We ran HSE on BaReO3N in P41, tetragonal and found that its magnetic moment is 0.0 μ_B/atom.

We ran GGA-PBE on GdPt9 in R-3m, rhombohedral and found that its magnetic moment is 0.7 μ_B/atom.

When ZrSb in P63/mmc, hexagonal is calculated with r²SCAN+rVV10, the magnetic moment is 0.0 μ_B/atom.

We ran r²SCAN on FeCo2Rh in Fm-3m, cubic and found that its magnetic moment is 2.0 μ_B/atom.